DFT results

BaIr2In9 [P6/mmm, #191]
functional: DFT-r2SCAN
percent change in lattice parameter a per 1% change in volume: 0.25
percent c-axis strain at 1% volumetric strain: 0.50

fergusonite YNbO4 [C2/c]
functional: DFT-r2SCAN
percent change in lattice parameter a per 1% change in volume: 0.37
per cent change in b-axis length for a unit-cell volume change of 1 per cent: 0.44
percent c-axis strain at 1% volumetric strain: 0.29

Mo2Ga2C [P63/mmc]
functional: DFT-r2SCAN
percent change in lattice parameter a per 1% change in volume: 0.40
percent c-axis strain at 1% volumetric strain: 0.21

Ni2Ga3 [P-3m1]
functional: DFT-r2SCAN
percent change in lattice parameter a per 1% change in volume: 0.36
percent c-axis strain at 1% volumetric strain: 0.28

Pd7Ga3 [C2/m, #12]
functional: DFT-r2SCAN
percent change in lattice parameter a per 1% change in volume: 0.32
per cent change in b-axis length for a unit-cell volume change of 1 per cent: 0.26
percent c-axis strain at 1% volumetric strain: 0.42

wolframite-type MgMoO4 [P2/c, #13]
functional: DFT-r2SCAN
percent change in lattice parameter a per 1% change in volume: 0.33
per cent change in b-axis length for a unit-cell volume change of 1 per cent: 0.42
percent c-axis strain at 1% volumetric strain: 0.25

ZnGeAsP [I2_12_12_1, #24]
functional: DFT-r2SCAN
percent change in lattice parameter a per 1% change in volume: 0.34
per cent change in b-axis length for a unit-cell volume change of 1 per cent: 0.33
percent c-axis strain at 1% volumetric strain: 0.33

SrZn2Sb2 [P-3m1]
functional: r2SCAN+rVV10
percent change in lattice parameter a per 1% change in volume: 0.30
percent c-axis strain at 1% volumetric strain: 0.40

α-Zn2V2O7
functional: DFT-r2SCAN
percent change in lattice parameter a per 1% change in volume: 0.78
per cent change in b-axis length for a unit-cell volume change of 1 per cent: 0.07
percent c-axis strain at 1% volumetric strain: 0.14

Bi3NbO7 [C222_1, #20]
functional: DFT-r2SCAN
percent change in lattice parameter a per 1% change in volume: 0.43
per cent change in b-axis length for a unit-cell volume change of 1 per cent: 0.36
percent c-axis strain at 1% volumetric strain: 0.21

InI [Cmcm]
functional: r2SCAN+rVV10
percent change in lattice parameter a per 1% change in volume: 0.22
per cent change in b-axis length for a unit-cell volume change of 1 per cent: 0.35
percent c-axis strain at 1% volumetric strain: 0.43

YbZn2P2 [P-3m1, #164]
functional: DFT-r2SCAN
percent change in lattice parameter a per 1% change in volume: 0.30
percent c-axis strain at 1% volumetric strain: 0.40